First-principles data

| formula | symmetry | functional | result |
|---|---|---|---|
| AlGa<sub>4</sub>Au<sub>3</sub>Ca<sub>2</sub> | P-4m2 | r2SCAN meta-GGA | plasma frequency 5.77 eV; rms Fermi velocity 8.18 ×10⁵ m/s; resistivity times mean free path 12.3 ×10⁻¹⁶ Ω m²; lowest plasma frequency 5.00 eV; highest plasma frequency 6.12 eV; resistivity times mean free path along best axis 10.7 ×10⁻¹⁶ Ω m² |
| PuTlK<sub>2</sub>Cl<sub>6</sub> | P2<sub>1</sub>/c | r2SCAN+U | field gradient Vzz (K) 1.15 ×10²¹ V/m²; field gradient's asymmetry (K) 0.67; quadrupole coupling size (K) 1.68 MHz; highest NQR line (K) 0.899 MHz; field gradient Vzz (Tl) -4.32 ×10²¹ V/m²; field gradient's asymmetry (Tl) 0.58 |